Calculated properties

| Compound | System | Method | Remark | Result |
|---|---|---|---|---|
| clean Ru(0001) | reaction HfCp(NMe2)3 → C11H22HfN3* + H* (by C-H scission; HfCp(NMe2)3 = (cyclopentadienyl)tris(dimethylamido)hafnium) at a full inhibitor layer of trimethylamine (bound by NMe3 → C3H8N* + ½ H2; 3.2 per nm²), 1.57 nm² cell, gas at 10 Pa | transition-state theory on r²SCAN+rVV10 | not checked against measurements; an unconfirmed saddle; assumes that the H is carried off; the inhibitors move aside, over an unknown barrier; with estimated vibrations | log10 of the net rate per site in s⁻¹, ignoring competing reactions (150 °C) -12.1; log10 of the net rate per site in s⁻¹, ignoring competing reactions (250 °C) -11.1; log10 of the net rate per site in s⁻¹, ignoring competing reactions (350 °C) -10.4 |
| bare W(110) | reaction C3H9Si* + H2O → C3H10OSi + H* at a full inhibitor layer of chlorotrimethylsilane (bound by SiMe3Cl → SiC3H9* + Cl*; 2.0 per nm²), 1.48 nm² cell, gas at 10 Pa | transition-state theory on optB88-vdW//r²SCAN+rVV10 | r2SCAN+rVV10 missed its lab check on layers' densities and losses; a higher saddle may lie on the way; includes a rearrangement of the surface; with estimated vibrations | log10 of the net rate per site in s⁻¹, ignoring competing reactions (150 °C) -3.8; log10 of the net rate per site in s⁻¹, ignoring competing reactions (250 °C) -0.6; log10 of the net rate per site in s⁻¹, ignoring competing reactions (350 °C) 0.3; log10 of the net rate per site in s⁻¹, ignoring competing reactions (450 °C) 0.5 |
| amorphous HfO<sub>2</sub> with 6.7 OH/nm² | reaction OH* + triazole → C2H2N3* + H2O (triazole = 1,2,4-triazole), 1.19 nm² cell, gas at 10 Pa | transition-state theory on rev-vdW-DF2//r²SCAN+rVV10 | this method missed its lab check on sticking probabilities; a lower path may exist; one patch of a glass that a learned potential made | log10 of the net rate per site in s⁻¹, ignoring competing reactions (150 °C) 3.4; log10 of the net rate per site in s⁻¹, ignoring competing reactions (250 °C) 4.2; log10 of the net rate per site in s⁻¹, ignoring competing reactions (350 °C) 4.0; log10 of the net rate per site in s⁻¹, ignoring competing reactions (450 °C) 3.7 |
| amorphous Al2O3 with 7.2 OH per nm² | reaction [C3H4F3S]* + MoO2Cl2 → Cl* + [C3H4F3S]MoO2Cl at a full inhibitor layer of CF3C2H4SH (bound by CF3C2H4SH + OH* → C3H4SF3* + H2O; 2.7 per nm²), 1.11 nm² cell, gas at 10 Pa | transition-state theory on optB88-vdW//r²SCAN+rVV10 | not checked against measurements; no saddle was found; one patch of a glass that a learned potential made; the products lie above the transition state; the slab has a lower form; with estimated vibrations | log10 of the net rate per site in s⁻¹, ignoring competing reactions (250 °C) 4.1; log10 of the net rate per site in s⁻¹, ignoring competing reactions (400 °C) 4.1; log10 of the net rate per site in s⁻¹, ignoring competing reactions (550 °C) 4.1 |
| amorphous Ta2O5 with 4.7 OH per nm² | reaction O-H* + HfCl4 → O-HfCl3* + HCl at a full inhibitor layer of bis(dimethylamino)dimethylsilane (bound by SiMe2(NMe2)2 + H* → SiC4H12N* + C2H7N; 3.1 per nm²), less one molecule per cell,, 1.27 nm² cell, gas at 10 Pa | transition-state theory on rev-vdW-DF2//r²SCAN+rVV10 | not checked against measurements; one patch of a glass that a learned potential made; other bonds change too; the slab has a lower form; with estimated vibrations | log10 of the net rate per site in s⁻¹, ignoring competing reactions (150 °C) 0.8; log10 of the net rate per site in s⁻¹, ignoring competing reactions (250 °C) 0.5; log10 of the net rate per site in s⁻¹, ignoring competing reactions (350 °C) 0.3 |
| clean Cu(111) | reaction Ru(tmm)(CO)3 → Ru(tmm)(CO)2* + CO* (Ru(tmm)(CO)3 = tricarbonyl(trimethylenemethane)ruthenium) at a full inhibitor layer of CF3COOH (bound by CF3COOH → C2O2F3* + ½ H2; 6.1 per nm²), less one molecule per cell,, 1.48 nm² cell, gas at 10 Pa | transition-state theory on r²SCAN+rVV10 | not checked against measurements; a surface atom is drawn up, over an unknown barrier; an unconfirmed saddle; the inhibitors move aside, over an unknown barrier; the product can fall back, so it assumes a further step that takes 1 s; with estimated vibrations | log10 of the net rate per site in s⁻¹, ignoring competing reactions (150 °C) -24.9; log10 of the net rate per site in s⁻¹, ignoring competing reactions (250 °C) -22.6; log10 of the net rate per site in s⁻¹, ignoring competing reactions (350 °C) -21.1 |
| clean Pt(111) | reaction H2 → H* + H*, 1.07 nm² cell, gas at 10 Pa | transition-state theory on rev-vdW-DF2//r²SCAN+rVV10 | r2SCAN+rVV10 missed its lab check on barriers; assumes that the H is carried off; its electronic state is in doubt; no saddle was found | log10 of the net rate per site in s⁻¹, ignoring competing reactions (150 °C) 5.3; log10 of the net rate per site in s⁻¹, ignoring competing reactions (250 °C) 5.2; log10 of the net rate per site in s⁻¹, ignoring competing reactions (350 °C) 5.2; log10 of the net rate per site in s⁻¹, ignoring competing reactions (450 °C) 5.1 |
| Si(100) (2×1) reconstructed surface with every dimer atom capped by one H | reaction Si-H* + SiH3Cl → Si-Cl* + SiH4, 1.18 nm² cell, gas at 10 Pa | transition-state theory on r²SCAN+rVV10 | this method missed its lab check on sticking probabilities | log10 of the net rate per site in s⁻¹, ignoring competing reactions (150 °C) -16.4; log10 of the net rate per site in s⁻¹, ignoring competing reactions (250 °C) -12.9; log10 of the net rate per site in s⁻¹, ignoring competing reactions (350 °C) -10.6; log10 of the net rate per site in s⁻¹, ignoring competing reactions (450 °C) -8.8 |